Within RPBE//rev-vdW-DF2, CF2C(O)CHC(CF3)O(a) → CF3C(O)CHC(CF)O(a) + F(a) on the Ru(0001) facet is found to have an activation barrier from the adsorbed reactant of 0.56 eV. Within rev-vdW-DF2, the bond-breaking step MoCl4* → MoCl3* + Cl* on hydrogen-precovered molybdenum (110), 5.3 H nm⁻² (simulation cell of 1.12 nm² in the surface plane) (remark: this method missed its lab check on clean surfaces' barriers; it may split as it lands; the barrier may be too low, as DFT didn't follow the whole path) is found to have an activation barrier from the adsorbed reactant of 0.29 eV.